GaSb-I, substitutional Na impurity at the Ga site (NaGa), relaxed off-site Na, interstitial–vacancy-like configuration, defect charge -2 | r²SCAN | on-site spring constant k_min of sodium in the most compliant direction: 2.7 eV/Å² | Na self-force constant in the principal direction of intermediate stiffness: 4.4 eV/Å² | on-site force constant of Na along the stiffest direction: 4.4 eV/Å²
InGaZnO4, O knock-on, layered structure with Ga/Zn ordering, lattice parameters b < a < c, bonded to 1 Ga and 3 In, 182-atom cell, 0 K, knock-on direction roughly 3° off [-100], 28° away from the nearest bond direction, path passing 1.1 Å from the In atom 2.0 Å ahead, one trajectory after a 22.6 eV recoil | HSE06 on r2SCAN geometries (remark: not checked against measurements; may be off, as a trajectory didn't conserve energy well; may depend on the k-points and the cell's size) | excess potential energy ΔE_pot over the pristine lattice at the trajectory's highest-energy snapshot: 16.22 eV
AlH(CH3) surface species on a NiAl(100) slab with aluminum termination | rev-vdW-DF2 | adsorbate net charge from Bader charge analysis: -0.46 e | change in work function due to adsorption of one adsorbate per 1.0 nm²: 0.12 eV | harmonic ν_max of the adsorbate: 3016 cm-1
amorphous In-Ga oxide (In:Ga = 1:5), O atom (of a hydroxyl; neighbours Ga at 1.83 Å (which has 4 O), Ga at 2.07 Å (5 O); H at 0.983 Å; 0.98 Å from the defect) at interstitial H (charge +1; as a hydroxyl; nearest metals Ga at 2.3 Å, Ga at 2.6 Å, Ga at 2.6 Å, Ga at 2.7 Å and Ga at 2.9 Å), 1 eV broadening, energy scale calibrated to ZnO's measured peak | r2SCAN with half a core hole (remark: not checked against measurements; a learned potential made the glass) | O K-edge absorption cross section at the 1st of 2 peaks: 1.45 Mb | X-ray absorption cross-section σ at the 2nd of 2 O K-edge peaks: 1.47 Mb
(001)-oriented monoclinic HfO2 after surface hydroxylation (7.6 × 10¹⁴ OH/cm² in bridging sites), surface Hf atom (bonded to 6 O, and to O of the adsorbate; 1.1 Å below the adsorbate-free surface's top heavy atom) beside intact adsorbed iPrOH, coverage = 0.95/nm2 | r2SCAN ΔSCF on r2SCAN+rVV10 geometries (remark: its lab check passed, but had no case like this; less sure for a transition metal in a compound) | EB(Hf 4f7/2) − EB(substrate Hf 4f7/2): 0.04 eV | initial-state contribution to the Hf 4f7/2 core-level shift relative to the substrate peak: -0.16 eV | final-state component of the Hf 4f7/2 CLS (referenced to the substrate line): 0.20 eV
H-terminated Si(110) (one H per surface Si atom), ordered monolayer of the alkene C14H28 (Si-H* + R-CH=CH2 → Si-CH2CH2R*, R = dodecyl), molecular coverage 3.19 nm⁻², 2 per periodic cell | rev-vdW-DF2 (remark: not checked against measurements) | ΔE_rxn per molecule (vs uncoated surface + gas, negative if favourable): -2.26 eV | monolayer formation energy per unit area from the uncoated surface and the gas (negative if favourable): -7.2 eV/nm²
H/CoSi(100) (Co/Si termination, I precoverage 6.0 nm⁻²), supercell area of 1.17 nm² | rev-vdW-DF2 | shortest H–Co bond length between adsorbate and surface: 1.65 angstrom
the gas-phase dissociation SiH(NiPr2) → SiH + NiPr2 | CCSD(T)//ωB97X-D3(BJ) (remark: not checked against measurements) | bond dissociation energy at 0 K: 4.06 eV
decomposition of Al(CH3)3* to Al(CH3)2* + CH3* on N(CH3)2-covered Al/Sc-terminated Al3Sc(111) at 4.3 N(CH3)2/nm², supercell area of 1.16 nm² | RPBE//rev-vdW-DF2 (remark: the saddle has no imaginary mode on a rigid slab; the layer rearranges into a higher form than its reference, and a lower one may exist; the barrier may be too low, as DFT didn't follow the whole path) | reverse barrier height, Eb,rev, from products at infinite separation on the surface: 1.50 eV | transition-state energy relative to the gas-phase reactant: 2.12 eV
gas-phase dissociative electron attachment e⁻ + Hf(NMe2)3(OAc) → Hf(NMe2)3⁻ + OAc | B2GP-PLYP-D3(BJ)//ωB97X-D3(BJ) (remark: not checked against measurements) | Eth (thermochemical, 0 K): 5.74 eV
the intermediate in the aqueous cleavage of the Hf-O bond of HfF3-OHf(OH)3 (a cluster model of HfO2) by F⁻, 3 further explicit waters, etchant at 1 mol/L, a path on which the metal first binds the new group; at this point: with the bond whole and a new group other than water on the metal | B3LYP-D4/C-PCM | Hf(central)–O(leaving) bond length: 2.190 angstrom
clean GaN(10-10), surface Ga atom (bonded to 3 N, and to Cl of the adsorbate; level with the adsorbate-free surface's top heavy atom) beside reacted AlCl3 (split into AlCl2 (on Ga and N) and Cl (on Ga)), coverage = 1.01/nm2 | HSE06 ΔSCF on r2SCAN+rVV10 geometries (remark: its lab check passed, but had no case like this; its calibration, in a metal, may not carry over; other products may be lower) | Ga 2p3/2 binding energy (referenced to the vacuum level of the adsorbate-free surface, calibrated to one measured line): 1122.12 eV
wurtzite AlN [P6_3mc, #186], vacancy–Hf complex (VN–HfAl), spin-polarized, total moment 1 μB at charge state -1 and 0 μB at charge state -2 | r2SCAN + one-dimensional multiphonon theory with HSE06 coupling (remark: other routes probably dominate; such values missed their lab check badly, and real capture can be far faster) | direct nonradiative multiphonon electron capture cross section at T = 300 K, initial charge state -1: 4.1e-21 cm²
rock salt Al0.75Sc0.25N with Zn on 8.33% of the cation sites and Zr on 8.33% of the cation sites, stress-free, one quasi-random Al28Sc12Zr4Zn4N48 cell | HSE06 on r2SCAN+rVV10 geometries (remark: the same calculation in r2SCAN+rVV10 missed its lab check) | energy relative to the wurtzite phase: 120.6 meV per formula unit
ZrCp(NMe2)3 adsorbed on fluorinated anatase TiO2(101), with 5.2 terminal F and 5.2 bridging F per nm², molecular adsorbate, areal density 0.86 nm⁻² | r2SCAN+rVV10 (remark: the gap nearly closes, so it's sensitive to the cell and method) | shortest bond from adsorbate Zr to surface F: 2.26 angstrom | largest change in Zr–N bond distance upon adsorption: 0.115 angstrom | largest change in Zr–C bond distance upon adsorption: -0.086 angstrom | largest Δd(C-C) on adsorption: 0.012 angstrom
θ-Al2O3 [C2/m], Ga on Al's site next to Si on Al's site, charge 0, spin 1/2, on the Al site with 4 O at a mean 1.77 Å and the Al site with 4 O at a mean 1.77 Å, about C1 symmetry, nucleus: Al with 6 O at 1.80 to 2.02 Å, 3.28 Å from the atom with the most spin | PBEsol on HSE06 geometries (remark: this charge is never the stable one) | ²⁷Al quadrupolar coupling constant: -6.42 MHz | Voronoi spin population of the atom: 0.016 electrons
MoC [P-6m2, #187], substitutional Zn impurity at the C site (ZnC) | PBEsol on r2SCAN geometries (remark: not checked against measurements) | Zn impurity formation energy, referenced to bulk Zn and diamond: 5.70 eV
HfF4 (-111) surface, ligand transfer F* + SiCl2(CH3)2 → Cl* + SiFCl(CH3)2, which hands Cl to a top Hf atom (originally bonded to 6 F), 1.78 nm² supercell | ωB97M-V//r2SCAN+rVV10 (remark: r2SCAN+rVV10 missed its lab check on barriers) | activation barrier relative to the adsorbed state: 0.49 eV | relative energy of the transition state, with the separated reactants as zero: -0.15 eV | reverse barrier from the adsorbed products: 0.46 eV
Pb2ZrTiO6 [R3m, #160], substitutional Re impurity at the Zr site (ReZr) | DD-RSH-CAM (remark: spin-orbit coupling matters here, and is left out; less sure for a partly filled d or f shell) | charge-state transition level (+3/+2) referenced to the VBM: 1.97 eV | charge-state transition level (+3/+2) under the CBM: 2.44 eV | charge-state transition level (+2/0) referenced to the VBM: 2.24 eV | charge-state transition level (+2/0) under the CBM: 2.18 eV | charge-state transition level (0/−1) referenced to the VBM: 3.35 eV | charge-state transition level (0/−1) under the CBM: 1.07 eV
diffusion of the pair of substitutional Zn and a vacancy on Si sites in bulk MnP-type NiSi | RPBE (remark: not checked against measurements) | migration activation energy: 1.27 eV
reaction Ru(cymene)(chd)* → Ru(cyclo[C(C(CH3)2)CHCHC(CH3)CHCH])(chd)* + H* on Ru(10-11), chd: 1,3-cyclohexadiene, cymene: p-cymene | optB88-vdW//rev-vdW-DF2 (remark: this method puts whole depositions too far uphill; an adsorbate's ring lies on the surface, and has nearly left its metal) | ΔEr (each adsorbed species calculated separately): -3.42 eV
non-crystalline In–Ga–Zn oxide with [In]:[Ga]:[Zn] = 3:2:1, O atom (bonded to 3 In and 1 Ga; 2.72 Å from the defect) at interstitial H (charge -1; as a hydroxyl; nearest metals Ga at 2.3 Å, Ga at 2.5 Å, In at 2.6 Å, In at 3.1 Å and In at 3.2 Å) | LAK on r2SCAN geometries (remark: such values missed their lab check; a learned potential made the glass; metals trap two of the electrons, and in HSE06 such forms are almost never as stable as charge +1; includes a lasting rearrangement of the glass) | ¹⁷O quadrupole coupling constant (C_Q): 2.48 MHz
anatase polymorph of TiO2 with 2 La and 1 W incorporated substitutionally at Ti sites for every 16 formula units, lowest-energy configuration found, zero stress, space group P1, axes of the ideal anatase cell with a ≤ b | PBEsol (remark: not checked against measurements) | cell length a: 3.766 angstrom | b: 3.848 angstrom | lattice parameter c: 10.326 angstrom | volume per f.u.: 37.41 Å^3 | maximum deviation of the cell angles from 90°: 0.5 deg
SiH3SiHSiH3 on O-precovered (12.3 O/nm²) Ru/Si-terminated CsCl-type RuSi(110), supercell area of 0.97 nm² | RPBE//rev-vdW-DF2 (remark: the same calculation in rev-vdW-DF2 missed its lab check on clean surfaces; the surface itself rearranges; the layer rearranges into a lower form than its reference; a bond is so stretched that an adsorbate may be little more than its pieces; an adsorbed state may be short-lived; the search may have missed a lower arrangement of the layer; may include a further rebuilding of the surface; the clean surface was searched harder than the layer) | ΔΔE_ads vs. clean surface (positive = weaker binding): 2.38 eV